Simulation summary

According to HSE, LaRu2SiAs (I4mm) has a density of states within about 0.2 eV of the Fermi level of 0.339 states/eV per atom. At the vdW-DF2 level, the (1 1 0) face of Au2Ag7Ga2 (C2/m) (d_slab = 13.9 Å) shows a density of states within about 0.2 eV of the Fermi level of 0.336 states/eV per atom. According to r²SCAN, the (0 0 1) face of Au4Ag3Sn2 (C2/m) (d_slab = 17.1 Å) has a density of states within about 0.2 eV of the Fermi level of 0.276 states/eV per atom. According to r2SCAN+SOC, ThSi2-type YSi2 (I41/amd) has a density of states within about 0.2 eV of the Fermi level of 0.404 states/eV per atom. At the r2SCAN+SOC level, the (11-20) face of LaPtPdIn (P-6m2) (d_slab = 9.2 Å) shows a density of states within about 0.2 eV of the Fermi level of 0.600 states/eV per atom. According to GGA-PBEsol, Sr4IrAu (P4/mmm) has a density of states within about 0.2 eV of the Fermi level of 0.211 states/eV per atom, a shear modulus (Hill average) of 13.95 GPa, a Young's modulus (Hill average) of 37.03 GPa, an elastic constant C11 of 55.30 GPa, an elastic constant C12 of 39.32 GPa and an elastic constant C13 of 13.97 GPa. According to HSE, the (1 0 0) face of HfNbN2 (Pbcm) (d_slab = 12.2 Å) has a density of states within about 0.2 eV of the Fermi level of 0.337 states/eV per atom. At the HSE level, VGe2 (I4/mmm) shows a density of states within about 0.2 eV of the Fermi level of 0.318 states/eV per atom and a mean Fermi velocity of 6.595 10⁵ m/s. According to HSE, the (110) surface of V4WIr5 (P4/mmm) (7.7 Å film) has a density of states within about 0.2 eV of the Fermi level of 0.805 states/eV per atom. According to r²SCAN, the (1 0 0) face of HfPd2Cu (I4/mmm) (d_slab = 9.8 Å) has a density of states within about 0.2 eV of the Fermi level of 0.679 states/eV per atom. According to HSEsol+SOC, the (110) surface of HfZrMoIr (F-43m) (6.9 Å film) has a density of states within about 0.2 eV of the Fermi level of 0.808 states/eV per atom. According to HSE, a (100) film of Ru4Ni3 (about 8 Å thick ({221} on the underlying cubic axes), with Fe for the outermost Ru) has a density of states within about 0.2 eV of the Fermi level of 0.471 states/eV per atom, a spin polarisation near the Fermi level of -15.44 % and a largest spin moment on one atom of 3.377 μB. At the vdW-DF level, TaWN (P3m1) shows a density of states within about 0.2 eV of the Fermi level of 0.599 states/eV per atom and a mean Fermi velocity of 6.084 10⁵ m/s. At the WC level, the (1 0 0) face of La4YSn3 (I4/mcm) (d_slab = 12.4 Å) shows a density of states within about 0.2 eV of the Fermi level of 1.117 states/eV per atom. According to GGA-PBEsol, a (110) surface slab of LaYInGa (about 8 Å thick, with tin in place of the outermost indium) has a density of states within about 0.2 eV of the Fermi level of 0.849 states/eV per atom. According to GGA-PBEsol, the (110) surface of NbRh4Al5 (P4/mmm) (4.2 Å film) (remark: doubtful: the k-mesh, or the interpolation on it, may be too coarse) has a density of states within about 0.2 eV of the Fermi level of 0.528 states/eV per atom. At the HSEsol level, the (11-20) surface of SrLaIr2Ga2 (P-3m1) (4.3 Å film) (remark: doubtful) shows a density of states within about 0.2 eV of the Fermi level of 0.537 states/eV per atom. At the DFT-LDA level, the (10-10) face of CuIn6Sb2 (P-62m) (d_slab = 13.6 Å) shows a density of states within about 0.2 eV of the Fermi level of 0.462 states/eV per atom. According to r²SCAN, the (100) surface of Nb5Bi (Cmmm) (6.9 Å film) (remark: doubtful) has a density of states within about 0.2 eV of the Fermi level of 0.875 states/eV per atom. At the WC level, the (010) surface of CoCu3 (C2/m) (6.1 Å film) shows a density of states within about 0.2 eV of the Fermi level of 0.909 states/eV per atom, a spin polarisation near the Fermi level of -63.80 % and a largest spin moment on one atom of 1.850 μB. According to GGA-PBEsol, the (1 0 0) face of VCr8 (I4/mmm) (d_slab = 8.5 Å) (remark: doubtful: a missing or small moment may come from starting with too little spin, or none) has a density of states within about 0.2 eV of the Fermi level of 1.071 states/eV per atom. According to GGA-PBEsol, the (001) surface of Ti3VC3 (Cmcm) (10.8 Å film) has a density of states within about 0.2 eV of the Fermi level of 0.509 states/eV per atom. According to r²SCAN, a (110) film of Co5Pt4 (about 11 Å thick ({100} on the underlying cubic axes), with Cu for the outermost Co) has a density of states within about 0.2 eV of the Fermi level of 0.618 states/eV per atom, a spin polarisation near the Fermi level of -50.30 % and a largest spin moment on one atom of 2.099 μB. At the DFT-LDA level, a (100) film of Ti2C (about 10 Å thick) shows a density of states within about 0.2 eV of the Fermi level of 0.921 states/eV per atom. According to r2SCAN+SOC, MnP-type PdSi (Pnma) has a density of states within about 0.2 eV of the Fermi level of 0.231 states/eV per atom. According to r2SCAN+rVV10, the (1 0 1) face of NbMo4Cr (P4/mmm) (d_slab = 11.8 Å) has a density of states within about 0.2 eV of the Fermi level of 0.745 states/eV per atom. According to WC, the (1 0 1) face of Ti4PtZn (P4/mmm) (d_slab = 8.9 Å) has a density of states within about 0.2 eV of the Fermi level of 1.040 states/eV per atom. At the HSE level, the (1 0 0) face of PtAuCuIn (I-4m2) (d_slab = 9.9 Å) (remark: doubtful) shows a density of states within about 0.2 eV of the Fermi level of 0.304 states/eV per atom. At the r²SCAN level, the (0 0 1) face of trirutile WV2O6 (d_slab = 8.6 Å) shows a density of states within about 0.2 eV of the Fermi level of 0.339 states/eV per atom, a spin polarisation near the Fermi level of 100 % and a largest spin moment on one atom of 1.730 μB. According to DFT-LDA, the (001) surface of ZrGa2Al3 (C2/c) (7.8 Å film) has a density of states within about 0.2 eV of the Fermi level of 0.338 states/eV per atom. According to MS-B86bl, the (1 0 1) face of Mg3PtPd2 (P4/mmm) (d_slab = 11.5 Å) has a density of states within about 0.2 eV of the Fermi level of 0.305 states/eV per atom. At the DFT-LDA level, the (1 0 0) face of SrAuCuGe2 (I-4m2) (d_slab = 6.5 Å) shows a density of states within about 0.2 eV of the Fermi level of 0.486 states/eV per atom.